When ordered Zn₀.₅Cd₀.₅O₂ (P2₁/c, no. 14) is calculated with MACE-MPA-0 (machine-learned potential), the atomic volume is 11.5 Å^3/atom.